{"compound": "Mo-substituted cubic SrTiO3 (Pm-3m) ([Mo] = 6.2×10²⁰ cm⁻³, 3.7% of Ti sites)", "system": "periodic array of neutral dopants, at the undoped r2SCAN lattice, site symmetry 4/mmm, no spin-orbit coupling", "method": "LAK on r2SCAN geometries", "remark": "not checked against measurements; another form is close in energy, and other methods may prefer it", "magnetic moment per dopant atom [μ_B]": 2, "local spin moment m_Mo [μ_B]": 1.33, "magnetic moment on the nearest neighbors of Mo [μ_B]": 0.05}
{"compound": "W-doped InGaZnO4 (R3m, 6.25% of Ga sites, 7.7×10²⁰ cm⁻³)", "system": "layered host with Ga and Zn in separate planes, neutral periodic dopants, undoped r2SCAN lattice kept, Wyckoff site symmetry 3m, no SOC", "method": "TASK on r2SCAN geometries", "remark": "not checked against measurements; another form is close in energy, and other methods may prefer it", "magnetic moment per dopant atom [μ_B]": 2.05, "local spin moment m_W [μ_B]": 1.63, "magnetic moment on the nearest neighbors of W [μ_B]": 0.06}
{"compound": "SiGe (F-43m) with a substitutional manganese concentration of 1.5×10²¹ cm⁻³ (6.25% of the silicon sublattice)", "system": "non-SOC calculation, ordered alloy host at its undoped r2SCAN lattice constants, periodic neutral impurity array", "method": "r2SCAN", "remark": "not checked against measurements; its carriers are neither clearly free nor bound", "magnetic moment per dopant atom [μ_B]": 3, "local spin moment m_Mn [μ_B]": 3.69, "magnetic moment on the nearest neighbors of Mn [μ_B]": -0.46}
{"compound": "MgZnO2 in space group Pmc2₁ with 3.12% W substitution on the Mg sublattice, 6.6×10²⁰ cm⁻³", "system": "ordered alloy, periodic neutral dopants, undoped r2SCAN lattice, site symmetry m, no SOC", "method": "TASK on r2SCAN geometries", "remark": "not checked against measurements; another form is close in energy, and other methods may prefer it", "magnetic moment per dopant atom [μ_B]": 2.83, "local spin moment m_W [μ_B]": 2.00, "magnetic moment on the nearest neighbors of W [μ_B]": 0.18}